Formula, Space group, Theory, Remark, Enthalpy of formation [eV/atom]
KNiSbBr2Cl4, C2, LDA, doubtful: it includes the strain energy of another functional's geometry, -1.25
GePt2S4Se2, P3m1, SevenNet-0 (machine-learned potential), doubtful: it includes the strain energy of another functional's geometry, -0.30
InBi, P-6m2, HSE, doubtful: it relaxed to a cell whose proportions differ from the given one's by over 8%, 0.08
Ga4Sb3N, Pm-3m, LAK, -, 0.60
Y2TiNb3Ge4, C222, PET-OMat-S (machine-learned potential), -, -0.64
Ti6In2O, Fm-3m, HSE, doubtful: it includes the strain energy of another functional's geometry, -0.77
AlBNP, P3m1, RPA@r2SCAN, -, -0.36
CoCu3, P4/nmm, r2SCAN+rVV10, doubtful: it includes the strain energy of another functional's geometry, 0.04
La3NiAl3Ge2, P-62m, GGA-PBEsol, -, -0.69
CaBiO2Br, C2/m, GGA-PBEsol, -, -1.90
NbVTi2O8, C222, GGA-PBEsol, -, -2.86
RuCo2PdNi4, P-4m2, LDA, doubtful: it includes the strain energy of another functional's geometry, 0.10
BeCu2SiTeSe3, P1, r²SCAN, doubtful: it includes the strain energy of another functional's geometry, -0.42
Sr2PdAg, P4/mmm, HSE, -, -0.44
Fe2Co3Pt, P-3m1, r2SCAN+rVV10, doubtful: it includes the strain energy of another functional's geometry, -0.13
VRu7, P-6m2, GGA-PBEsol, -, -0.07
Mo3Ru3Ga2, R3m, optB88-vdW, doubtful: it includes the strain energy of another functional's geometry, -0.07
Au3Cu4Si, P4/mmm, WC, doubtful: it includes the strain energy of another functional's geometry, -0.02
Hg3Cd3SSe5, P3m1, r²SCAN, -, -0.48
Nb3MoCo3Al, P-6m2, PET-OMat-S (machine-learned potential), -, 0.14
Cd4Sn3S2Te5, Cm, MACE-MPA-0 (machine-learned potential), -, -0.37
RuNi2Pt2Pd, I4mm, PET-OMat-S (machine-learned potential), -, 0.00
InGa3AsSb3, P3m1, SevenNet-0 (machine-learned potential), -, -0.15
Zr2AgNi3In2, P-4m2, WC, -, -0.35